Calculated properties

crystal, symmetry, case, method, remark, result, measured
W4CoSi, P4/mcc, -, DFT-r2SCAN, -, shear modulus 157 GPa; Young's modulus 403 GPa, -
Al₄CrMo, F222, NM calculation, DFT-r2SCAN, -, volume 14.5 Å³ per atom, -
TiZn₃Ge₂O₉, P3̄, -, DD-r2SCANH with spin-orbit coupling, -, excess of the least direct gap over the band gap by DD-r2SCANH 0.08 eV, -
PbKF₃, Pnma, -, DFT-HSE06, -, net magnetic moment 0.00 μB per atom, -
Zr₃AlSi₂Se₃, P4̄m2, (001) surface plane, DFT-r2SCAN, "on the first side of (001), nearest to Se and Zr", barrier to splitting gaseous H2 in r2SCAN 1.97 eV; energy of H2's fragments side by side in r2SCAN 1.70 eV; transition-state energy for splitting H2 in r2SCAN 1.97 eV, -
Pa2GeSe, I41/amd, (001) surface, DFT-r2SCAN, "on (001), next to Ge and Pa", energy of H2's fragments side by side in r2SCAN -0.17 eV, -
LiGaS2, P3m1, -, DFT-r2SCAN, -, density 2.89 g/cm³; energy above competing phases 163 meV/atom; cohesive energy 3.61 eV/atom, LiGaS2 (Pna21): density = 2.94 g/cm³ (calculated X-ray density)
Bi₇Na₃K₃Te₁₄, R3̄, (011̄2) surface plane, r2SCAN+rVV10, -, surface energy 0.38 J/m², -
Ti₃Y₂Ca₃O₁₂, Ia3̄d, -, DFT-r2SCAN, -, net magnetic moment 0.00 μB per atom, -
OsAs4, P21/c, -, r2SCAN+rVV10, -, formation energy -0.10 eV per atom, -
Zr₂Cu₃NaO₆, C2/m, -, DFT-r2SCAN, -, density 4.95 g/cm³; energy above competing phases 44 meV/atom; cohesive energy 5.69 eV/atom, -
V₂TiGaN₂, P6₃/mmc, -, DFT-r2SCAN, -, largest atomic moment 1.07 μB; magnetisation 0.00 T; size of the spin polarisation at Fermi level 0.00 %; lead of parallel spins over the best other order -83 meV per magnetic atom, -